First-principles data

| Compound | Symmetry | System | Functional | Remark | Result |
|---|---|---|---|---|---|
| PtZrO$_4$ | I4$_1$md, no. 109 | - | DFT (r2SCAN) | without LO-TO splitting | highest zone-center phonon frequency 765 cm-1 |
| NaCuHgSnSe4 | I-4 | -2.4% biaxial strain in the (110) plane | r2SCAN+rVV10 | - | volume 26.3 Å³/atom |
| NaSr2LaSe4 | P2/m | -1% biaxial strain in the (001) plane | MS1 | - | volume 29.5 Å³/atom |
| Ga$_3$Co$_6$Nb$_2$Ti | Immm, no. 71 | - | DFT (r2SCAN) | - | theoretical band gap 0.00 eV |